DFT results

* SnGeO₂ (No. 99): r2SCAN+rVV10 highest zone-center phonon frequency of the computed cell 568.6 cm^-1